A (112̄6)-oriented surface of Ba₃W₂O₉ in R3̄c was studied in r2SCAN, where its specific surface energy equals 0.60 J/m2.